Simulation summary

formula	system	functional	remark	shortest distance from the molecule's F to an inhibitor's H [Å]	height of the precursor's Mo above the undisturbed layer's top heavy atom [Å]	net Bader charge of the adsorbed molecule [e]
clean TiN(100)	MoF6 adsorbed on a full inhibitor layer of aniline (bound by aniline → C6H6N* + ½ H2; 4.5 per nm²), less one molecule per cell,, 1.78 nm² cell	r2SCAN+rVV10	it binds more strongly between the inhibitors; the adsorbed precursor is ionized, so this holds only at about one per cell	2.25	0.3	-0.86